Calculations on a sheet of Sc2PTe2 with LDA yield an electron work function of 5.7 eV.

With HSE06, we obtain for the (110) surface of Y3AgZn2 in P4/mmm (5.0 Å film) (remark: doubtful: it includes the strain energy of another functional's geometry) an E_surf of 1.2 J m⁻².

In the lab, Au3Cu (phase not stated) shows a formation enthalpy of -16.1 kJ/mol (298 K). With OFR2, we obtain for Au3Cu in Pm-3m, No. 221 (remark: doubtful: it includes the strain energy of another functional's geometry) an E_form of 0.0 eV/atom.

Calculations on Ti3Rh2Pd in P4/mmm, No. 123 with PBEsol yield a C33 of 248.0 GPa, a C44 of 60.54 GPa, a Poisson's ratio (Voigt–Reuss–Hill average) of 0.388, a speed of sound (longitudinal, polycrystalline) of 5.464 km/s, a vt (polycrystal) of 2.340 km/s and a θD from the mean sound velocity of 321.6 K.

With MACE-MPA-0 (machine-learned potential), we obtain for neutral interstitial N (N(i)) in Hf3Zr2CN4 in C2/m, No. 12 (30-atom host supercell, chemical potentials taken from the elemental phases) (remark: doubtful) a formation energy of 1.8 eV.

Calculations on N at the C position (N(C)) in YRhBC in P4/nmm, No. 129 (substituted fraction x = 1/8) with HSE06 yield an average DOS within approximately ±0.4 eV of the Fermi level of 0.293 states/eV per atom.

With SG4, we obtain for the (100) Y3Sc7 surface in C2/m, No. 12 (8.3 Å slab) an average DOS within approximately ±0.2 eV of the Fermi level of 2.182 states/eV per atom.

With PBEsol, we obtain for the (100) ordered InP0.25As0.75 surface in Pmn21, No. 31 (6.4 Å slab) an E_surf of 0.6 J m⁻².

With PBEsol, we obtain for the (001) Zr3Zn4In2 surface in C2/m, No. 12 (14.7 Å slab) an electron work function of 4.2 eV.

Calculations on Ra2ScWO6 in Fm-3m, No. 225 with optPBE-vdW yield an average DOS within approximately ±0.4 eV of the Fermi level of 0.283 states/eV per atom.

With r²SCAN, we obtain for Ta at the Zr position (Ta(Zr)) in Zr2Ni2GeSb in Fdd2, No. 43 (substituted fraction x = 1/8) an a-axis lattice constant of 8.459 Å, a cell length b of 8.452 Å, a cell parameter along the c axis of 11.91 Å, a mean distance between the dopant and its 10 nearest neighbours of 2.785 Å and a ΔV_atom/V_atom of -0.901 %.

Calculations on ZrTaW4 in P63mc, No. 186 with PBEsol yield a V/N of 18 Å3/atom.

Calculations on the (10-10) MgScNi surface in P-62m, No. 189 (12.1 Å slab) with HSE06 yield an electron work function of 3.4 eV.

Calculations on a 2D sheet of ordered WSe0.5Te1.5 in Pm, No. 6 (1 ML) with rVV10 (remark: doubtful) yield an electron work function of 4.5 eV.

With r2SCANh, we obtain for Bi6S11I in C2/m, No. 12 (dopants on nearby sites) a calculated largest energy gap near the Fermi level of 2.048 eV and a calculated E_LUMO − E_HOMO of 2.048 eV.

With HSE06, we obtain for In substituting for Ni in NiWO4 in P2/c (1 in 4) (remark: not the ground state; doubtful: it includes the strain energy of another functional's geometry) an energy of substitution of 1.1 eV.

Calculations on Ru at the In position (Ru(In)) in rock-salt indium monotelluride (substituted fraction x = 1/16) with PBEsol yield an average DOS within approximately ±0.4 eV of the Fermi level of 0.400 states/eV per atom.

With PBEsol, we obtain for ZrSnS4 in Imma, No. 74 a V/N of 23 Å3/atom.

Calculations on Cd4Zn2Se3STe2 in Cm, No. 8 with Stillinger-Weber (force field) yield a vt (polycrystal) of 2.213 km/s and a θD from the mean sound velocity of 244.6 K.

Calculations on a (100) surface slab of PtSiS (~9 Å thick) with HSE06 yield a calculated electronic band gap of 0.6 eV.

With MVS, we obtain for MnCoSe2 in P-4m2, No. 115 an average DOS within approximately ±0.2 eV of the Fermi level of 0.753 states/eV per atom, a ⟨vF⟩ of 3.051 10⁵ m/s, a DOS spin polarization near EF of -14.03 % and a maximum spin magnetic moment on a single atom of 3.864 Bohr magnetons.

With r2SCAN+rVV10, we obtain for C substituting for S in 1T-TiS2 in P-3m1 (1 in 18) an a-axis lattice constant of 3.398 Å, a cell parameter along the c axis of 5.628 Å, a mean distance between the dopant and its 3 nearest neighbours of 1.969 Å and a ΔV_atom/V_atom of -2.658 %.

Calculations on La at the Ca position (La(Ca)) (4-fold site) in Ca4PdN2 in Cmcm, No. 63 (substituted fraction x = 1/16) with mBEEF (remark: doubtful: it includes the strain energy of another functional's geometry) yield an energy of substitution of -1.1 eV.

With PBEsol, we obtain for Cs3InF4 in R3m, No. 160 a C44 of 9.75 GPa, a Poisson's ratio (Voigt–Reuss–Hill average) of 0.317, a speed of sound (longitudinal, polycrystalline) of 2.630 km/s, a vt (polycrystal) of 1.362 km/s and a θD from the mean sound velocity of 153.8 K.